DFT results

* wurtzite AlN: MACE-MPA-0+D3(BJ) (machine-learned potential) E_f -1.55 eV per atom; vs expt.: formation enthalpy = -318 kJ/mol (298.15 K)